First-principles data

vdW-DF-C09 predicts that ordered In₀.₂Al₀.₄Ga₀.₄P₀.₂As₀.₈ in Cm (remark: doubtful: it includes the strain energy of another functional's geometry) has a formation energy referenced to the Cm phases of InAl₄PAs₄ and InGa₄PAs₄ of 0.847 meV per atom.